DFT results

wurtzite AlN in P63mc, C on N's site next to interstitial H, in its lowest form at each charge; HSE06 (remark: not checked against measurements); relaxation volume at charge +1, Fermi level at the top of the valence band: 5.6 Å³; relaxation volume in charge state +1 with the Fermi level at the conduction band minimum: 12.6 Å³; strain derivative of the defect formation energy, dE_f/dε, for biaxial tension in the (001) plane, q = +1, EF at the VBM: -56 meV/%; dE_f/dε for uniaxial stress ∥ [100] (ε > 0 in tension, q = +1, EF = E_VBM, min. over orientations): -54 meV/%; max. dE_f/dε over orientations (uniaxial stress ∥ [100], tensile ε > 0, q = +1, EF = E_VBM): -3 meV/%
carbon (C) in Fd-3m, no. 227, Ag substitutional, in its lowest form at each charge; r2SCAN; V_rel (q = 0): 14.1 Å³; dE_f/dε for biaxial strain in the (001) plane, tension positive, q = 0: -708 meV/%; formation energy change per unit tensile strain under [110] uniaxial stress, defect charge 0: -349 meV/%
diamond-cubic Ge in Fd-3m, Ti on Ge's site, in its lowest form at each charge; HSE06; relaxation volume at charge -1, Fermi level at the top of the valence band: 9.8 Å³; relaxation volume in charge state -1 with the Fermi level at the conduction band minimum: 1.7 Å³; min. slope of formation energy vs. (001) biaxial tensile strain across orientational variants of the defect, q = -1, EF = VBM: -70 meV/%; largest (most positive) strain derivative of the formation energy among defect orientations, (001) biaxial tension, charge state -1, Fermi level at the valence band maximum: -32 meV/%; dE_f/dε for uniaxial stress ∥ [110] (ε > 0 in tension, q = -1, EF = E_VBM, min. over orientations): -34 meV/%; max. dE_f/dε over orientations (uniaxial stress ∥ [110], tensile ε > 0, q = -1, EF = E_VBM): -16 meV/%
zinc-blende GaAs in F-43m, Ge on Ga's site next to a vacancy of Ga, in the lowest form on its migration path; HSE06 (remark: the same calculation in r2SCAN missed its lab check); relaxation volume at charge -2, Fermi level at the top of the valence band: -15.3 Å³; relaxation volume in charge state -2 with the Fermi level at the conduction band minimum: -52.8 Å³
ferroelectric orthorhombic hafnium dioxide, complex formed by an O vacancy and a Ti dopant on a Hf site, in its lowest form at each charge; r2SCAN (remark: not checked against measurements); relaxation volume at charge -1, Fermi level at the top of the valence band: -2.6 Å³; relaxation volume in charge state -1 with the Fermi level at the conduction band minimum: -4.3 Å³
cubic Y2O3 in Ia-3, Cu on Y's site, in its lowest form at each charge; DD-r²SCAN (remark: not checked against measurements); relaxation volume at charge -2, Fermi level at the top of the valence band: 4.9 Å³; relaxation volume in charge state -2 with the Fermi level at the conduction band minimum: -4.5 Å³; min. slope of formation energy vs. (001) biaxial tensile strain across orientational variants of the defect, q = -2, EF = VBM: -66 meV/%; largest (most positive) strain derivative of the formation energy among defect orientations, (001) biaxial tension, charge state -2, Fermi level at the valence band maximum: -30 meV/%; dE_f/dε for uniaxial stress ∥ [110] (ε > 0 in tension, q = -2, EF = E_VBM, min. over orientations): -44 meV/%; max. dE_f/dε over orientations (uniaxial stress ∥ [110], tensile ε > 0, q = -2, EF = E_VBM): 11 meV/%
zinc-blende gallium(III) phosphide, W dopant on a Ga site, in its lowest form at each charge; HSE06 (remark: not checked against measurements); relaxation volume at charge +1, Fermi level at the top of the valence band: 4.5 Å³; relaxation volume in charge state +1 with the Fermi level at the conduction band minimum: 1.3 Å³; strain derivative of the defect formation energy, dE_f/dε, for biaxial tension in the (001) plane, q = +1, EF at the VBM: -28 meV/%; dE_f/dε (uniaxial stress ∥ [110], tensile ε > 0, q = +1, EF = E_VBM): -14 meV/%
α-aluminium oxide in R-3c, no. 167, complex formed by an O vacancy and a N dopant on an O site, in its lowest form at each charge; DD-r²SCAN (remark: not checked against measurements); relaxation volume at charge +1, Fermi level at the top of the valence band: 4.7 Å³; relaxation volume in charge state +1 with the Fermi level at the conduction band minimum: 12.8 Å³; strain derivative of the defect formation energy, dE_f/dε, for biaxial tension in the (001) plane, q = +1, EF at the VBM: -28 meV/%; dE_f/dε for uniaxial stress ∥ [100] (ε > 0 in tension, q = +1, EF = E_VBM, min. over orientations): -50 meV/%; max. dE_f/dε over orientations (uniaxial stress ∥ [100], tensile ε > 0, q = +1, EF = E_VBM): 16 meV/%
diamond cubic elemental silicon, complex formed by the H interstitial and a N substitutional, in its lowest form at each charge; r2SCAN; V_rel (q = 0): -13.6 Å³; dE_f/dε for biaxial strain in the (001) plane, tension positive, q = 0: 104 meV/%; dE_f/dε for uniaxial stress ∥ [110] (ε > 0 in tension, q = 0, min. over orientations): -35 meV/%; strain derivative of the defect formation energy for uniaxial stress along [110] (tensile strain positive), charge state 0, maximum over defect orientations: 133 meV/%
zinc-blende SiGe, complex formed by the H interstitial and a Si vacancy, an ordered alloy, in its lowest form at each charge; DD-r²SCAN (remark: not checked against measurements); V_rel (q = 0): -5.7 Å³; minimum dE_f/dε over defect orientations for biaxial tensile strain in the (001) plane, charge state 0: -3 meV/%; largest (most positive or least negative) strain derivative of the formation energy among defect orientations, (001) biaxial tension, q = 0: 126 meV/%; dE_f/dε for uniaxial stress ∥ [110] (ε > 0 in tension, q = 0, min. over orientations): -20 meV/%; strain derivative of the defect formation energy for uniaxial stress along [110] (tensile strain positive), charge state 0, maximum over defect orientations: 136 meV/%
InGaZnO4 in P2/m, vacancy of O, with its cations ordered, in its lowest form at each charge; HSE06 (remark: not checked against measurements); V_rel (q = 0): -4.4 Å³; dE_f/dε for biaxial strain in the (001) plane, tension positive, q = 0: 126 meV/%; formation energy change per unit tensile strain under [100] uniaxial stress, defect charge 0: 43 meV/%
C54 titanium disilicide in Fddd, no. 70, complex formed by a Ti vacancy and a Ge dopant on a Ti site, in the lowest form on its migration path; PBEsol (remark: a rival form or path lies close; not checked against measurements); relaxation volume ΔV_rel: 0.0 Å³
bixbyite indium sesquioxide in Ia-3, no. 206, complex formed by the H interstitial and a N dopant on an O site, in its lowest form at each charge; DD-r²SCAN (remark: the pair may not be bound; not checked against measurements); relaxation volume at charge +3, Fermi level at the top of the valence band: 12.8 Å³; relaxation volume in charge state +3 with the Fermi level at the conduction band minimum: 29.9 Å³
HfZrO4 in Pc, Ag on Hf's site, an ordered alloy, in its lowest form at each charge; r2SCAN (remark: not checked against measurements); relaxation volume at charge -2, Fermi level at the top of the valence band: 6.4 Å³; relaxation volume in charge state -2 with the Fermi level at the conduction band minimum: 2.2 Å³
TaN in P-62m, Cl trapped at a vacancy of N, Cl next to 5 Ta and 4 N; r2SCAN (remark: rough, from a coarse k-mesh); relaxation volume ΔV_rel: 11.1 Å³
4H-SiC in P63mc, C on Si's site next to F on C's site, in its lowest form at each charge; HSE06 (remark: not checked against measurements); relaxation volume at charge +2, Fermi level at the top of the valence band: -3.8 Å³; relaxation volume in charge state +2 with the Fermi level at the conduction band minimum: -3.0 Å³; strain derivative of the defect formation energy, dE_f/dε, for biaxial tension in the (001) plane, q = +2, EF at the VBM: -6 meV/%; dE_f/dε for uniaxial stress ∥ [100] (ε > 0 in tension, q = +2, EF = E_VBM, min. over orientations): -57 meV/%; max. dE_f/dε over orientations (uniaxial stress ∥ [100], tensile ε > 0, q = +2, EF = E_VBM): 106 meV/%